DFT results

Rh5Ga2As in Pbam, r2SCAN structure, axes c < a < b / r²SCAN+SOC + Boltzmann transport with a constant mean free path (remark: the same calculation in r2SCAN missed its lab check) / apparent charge-carrier density from the modulus of the mean Hall constant at 295 K: 7.96 ×10²² cm⁻³ / Hall mobility at 295 K normalized to a 1 nm mean free path: 0.422 cm²/(V s)
Zr5Ir3 in P63/mcm, r2SCAN structure / r²SCAN+SOC + Boltzmann transport with a constant mean free path (remark: the same calculation in r2SCAN missed its lab check; so anisotropic that a polycrystal's value can lie far from the mean) / apparent charge-carrier density from the modulus of the mean Hall constant at 295 K: 0.834 ×10²² cm⁻³ / Hall mobility at 295 K normalized to a 1 nm mean free path: 3.18 cm²/(V s)
YPdGa2 in Cmcm, r2SCAN structure, axes a < c < b / r²SCAN+SOC + Boltzmann transport with a constant mean free path (remark: the same calculation in r2SCAN missed its lab check) / apparent charge-carrier density from the modulus of the mean Hall constant at 295 K: 1.49 ×10²² cm⁻³ / Hall mobility at 295 K normalized to a 1 nm mean free path: 2.62 cm²/(V s)
tetragonal Hf2InPd2 in P4/mbm, relaxed using the r2SCAN functional / r²SCAN + Boltzmann transport with a constant mean free path (remark: this method missed its lab check; so anisotropic that a polycrystal's value can lie far from the mean) / apparent charge-carrier density from the modulus of the mean Hall constant at 295 K: 3.04 ×10²² cm⁻³ / Hall mobility at 295 K normalized to a 1 nm mean free path: 1.25 cm²/(V s)
K2SnBi in Pbcm, r2SCAN structure, axes c < a < b / r²SCAN + Boltzmann transport with a constant mean free path (remark: this method missed its lab check; without dispersion, so weakly bound layers or chains may lie too far apart; so anisotropic that a polycrystal's value can lie far from the mean; numerically unsure, as it hardly conducts in one direction) / apparent charge-carrier density from the modulus of the mean Hall constant at 295 K: 0.0337 ×10²² cm⁻³
tetragonal BaCu2Sb2 in P4/nmm, relaxed using the r2SCAN functional / HSE06 + Boltzmann transport with a constant mean free path (remark: the same calculation in r2SCAN missed its lab check; so anisotropic that a polycrystal's value can lie far from the mean) / apparent charge-carrier density from the modulus of the mean Hall constant at 295 K: 1.10 ×10²² cm⁻³ / Hall mobility at 295 K normalized to a 1 nm mean free path: 2.85 cm²/(V s)
half-Heusler HfRuSb, relaxed using the r2SCAN functional / r²SCAN+SOC + Boltzmann transport with a constant mean free path (remark: the same calculation in r2SCAN missed its lab check) / apparent charge-carrier density from the modulus of the mean Hall constant at 295 K: 2.76 ×10²² cm⁻³ / Hall mobility at 295 K normalized to a 1 nm mean free path: 2.11 cm²/(V s)
tetragonal CaNi2P2 in I4/mmm, relaxed using the r2SCAN functional / LAK + Boltzmann transport with a constant mean free path (remark: the same calculation in r2SCAN missed its lab check) / apparent charge-carrier density from the modulus of the mean Hall constant at 295 K: 23.9 ×10²² cm⁻³ / Hall mobility at 295 K normalized to a 1 nm mean free path: 0.212 cm²/(V s)
tetragonal Cu6P5Sr2 in I4/mmm, relaxed using the r2SCAN functional / LAK + Boltzmann transport with a constant mean free path (remark: the same calculation in r2SCAN missed its lab check) / apparent charge-carrier density from the modulus of the mean Hall constant at 295 K: 0.417 ×10²² cm⁻³ / Hall mobility at 295 K normalized to a 1 nm mean free path: 4.44 cm²/(V s)
LuIr3B2 in P6/mmm, r2SCAN structure / PBEsol + Boltzmann transport with a constant mean free path (remark: the same calculation in r2SCAN missed its lab check; the mean Hall coefficient's sign depends on the scattering that is assumed; so anisotropic that a polycrystal's value can lie far from the mean) / apparent charge-carrier density from the modulus of the mean Hall constant at 295 K: 3.84 ×10²² cm⁻³ / Hall mobility at 295 K normalized to a 1 nm mean free path: 1.07 cm²/(V s)
Cu3Au-type Pt3Sc, relaxed using the r2SCAN functional / r²SCAN+SOC + Boltzmann transport with a constant mean free path (remark: the same calculation in r2SCAN missed its lab check) / apparent charge-carrier density from the modulus of the mean Hall constant at 295 K: 2.56 ×10²² cm⁻³ / Hall mobility at 295 K normalized to a 1 nm mean free path: 2.27 cm²/(V s)
Sc3PbC in Pm-3m, r2SCAN structure / LAK + Boltzmann transport with a constant mean free path (remark: the same calculation in r2SCAN missed its lab check) / apparent charge-carrier density from the modulus of the mean Hall constant at 295 K: 1.58 ×10²² cm⁻³ / Hall mobility at 295 K normalized to a 1 nm mean free path: 1.99 cm²/(V s)
ZrNiGa in P-62m, r2SCAN structure / LAK + Boltzmann transport with a constant mean free path (remark: the same calculation in r2SCAN missed its lab check; so anisotropic that a polycrystal's value can lie far from the mean; numerically unsure, as it hardly conducts in one direction) / apparent charge-carrier density from the modulus of the mean Hall constant at 295 K: 0.553 ×10²² cm⁻³
L21 InPd2Sc, relaxed using the r2SCAN functional / PBEsol + Boltzmann transport with a constant mean free path (remark: the same calculation in r2SCAN missed its lab check; the lattice has imaginary phonons at 295 K in one or more functionals) / apparent charge-carrier density from the modulus of the mean Hall constant at 295 K: 6.15 ×10²² cm⁻³ / Hall mobility at 295 K normalized to a 1 nm mean free path: 1.02 cm²/(V s)
α-As2Ni, structure optimized with r2SCAN, axes chosen so that c > b > a / r²SCAN+SOC + Boltzmann transport with a constant mean free path (remark: the same calculation in r2SCAN missed its lab check) / apparent charge-carrier density from the modulus of the mean Hall constant at 295 K: 1.61 ×10²² cm⁻³ / Hall mobility at 295 K normalized to a 1 nm mean free path: 0.685 cm²/(V s)
LuRu2Si2 in I4/mmm, r2SCAN structure / r²SCAN+SOC + Boltzmann transport with a constant mean free path (remark: the same calculation in r2SCAN missed its lab check) / apparent charge-carrier density from the modulus of the mean Hall constant at 295 K: 3.99 ×10²² cm⁻³ / Hall mobility at 295 K normalized to a 1 nm mean free path: 1.19 cm²/(V s)
cubic B2Cu5Pd5 in F-43m, relaxed using the r2SCAN functional / HSE06 + Boltzmann transport with a constant mean free path (remark: the same calculation in r2SCAN missed its lab check; may not be converged) / apparent charge-carrier density from the modulus of the mean Hall constant at 295 K: 1.05 ×10²² cm⁻³ / Hall mobility at 295 K normalized to a 1 nm mean free path: 2.43 cm²/(V s)
tetragonal Ge2Hf3 in P4/mbm, relaxed using the r2SCAN functional / PBEsol + Boltzmann transport with a constant mean free path (remark: the same calculation in r2SCAN missed its lab check) / apparent charge-carrier density from the modulus of the mean Hall constant at 295 K: 3.01 ×10²² cm⁻³ / Hall mobility at 295 K normalized to a 1 nm mean free path: 1.38 cm²/(V s)
CuBi in Pmma, r2SCAN structure, axes b < a < c / HSE06 + Boltzmann transport with a constant mean free path (remark: the same calculation in r2SCAN missed its lab check; without dispersion, so weakly bound layers or chains may lie too far apart; so anisotropic that a polycrystal's value can lie far from the mean) / apparent charge-carrier density from the modulus of the mean Hall constant at 295 K: 4.85 ×10²² cm⁻³ / Hall mobility at 295 K normalized to a 1 nm mean free path: 0.671 cm²/(V s)
cubic AuBe in P2_13, relaxed using the r2SCAN functional / PBEsol + Boltzmann transport with a constant mean free path (remark: the same calculation in r2SCAN missed its lab check; the mean Hall coefficient's sign depends on the scattering that is assumed) / apparent charge-carrier density from the modulus of the mean Hall constant at 295 K: 1.27 ×10²² cm⁻³ / Hall mobility at 295 K normalized to a 1 nm mean free path: 3.55 cm²/(V s)
MoSi2-type Au2Al in I4/mmm, r2SCAN structure / r²SCAN+SOC + Boltzmann transport with a constant mean free path (remark: the same calculation in r2SCAN missed its lab check; the lattice has imaginary phonons at 295 K in one or more functionals) / apparent charge-carrier density from the modulus of the mean Hall constant at 295 K: 3.45 ×10²² cm⁻³ / Hall mobility at 295 K normalized to a 1 nm mean free path: 1.60 cm²/(V s)
orthorhombic PdSn, r²SCAN geometry, b < a < c setting / HSE06 + Boltzmann transport with a constant mean free path (remark: the same calculation in r2SCAN missed its lab check) / apparent charge-carrier density from the modulus of the mean Hall constant at 295 K: 3.92 ×10²² cm⁻³ / Hall mobility at 295 K normalized to a 1 nm mean free path: 0.962 cm²/(V s)
orthorhombic La3Pd4Zn4 in Immm, structure optimized with r2SCAN, axes chosen so that c > b > a / HSE06 + Boltzmann transport with a constant mean free path (remark: the same calculation in r2SCAN missed its lab check) / apparent charge-carrier density from the modulus of the mean Hall constant at 295 K: 4.44 ×10²² cm⁻³ / Hall mobility at 295 K normalized to a 1 nm mean free path: 0.781 cm²/(V s)
hexagonal GePdSc in P-62m, relaxed using the r2SCAN functional / r²SCAN+SOC + Boltzmann transport with a constant mean free path (remark: the same calculation in r2SCAN missed its lab check) / apparent charge-carrier density from the modulus of the mean Hall constant at 295 K: 12.6 ×10²² cm⁻³ / Hall mobility at 295 K normalized to a 1 nm mean free path: 0.335 cm²/(V s)